First-principles data

| formula | case | method | remark | Hf 4f7/2 binding energy (referenced to the vacuum level of the adsorbate-free surface, calibrated to one measured line) [eV] |
|---|---|---|---|---|
| pristine monoclinic HfO$_2$(001) | surface Hf atom (bonded to 4 O, and to 2 F of the adsorbate; 0.8 Å below the adsorbate-free surface's top heavy atom) beside reacted WF6 (split into F5OW (with O from the slab, on Hf) and F (on Hf)), adsorbate coverage of 0.95 per nm² | r²SCAN ΔSCF on r²SCAN+rVV10 geometries | its lab check passed, but had no case like this; the surface is metastable, as it has a lower form; its calibration, in a metal, may not carry over; other products may be lower; less sure for a transition metal in a compound | 22.38 |
| OH-terminated amorphous SiO$_2$ (4.1 OH nm⁻²) | Hf atom (bonded to 4 Cl, and to 2 O of the surface) of intact adsorbed HfCl4, adsorbate coverage of 0.69 per nm² | r²SCAN ΔSCF on r²SCAN+rVV10 geometries | its lab check passed, but had no case like this; one small patch, and a learned potential made the glass; the surface is metastable, as it has a lower form; its calibration, in a metal, may not carry over; less sure for a transition metal in a compound | 22.99 |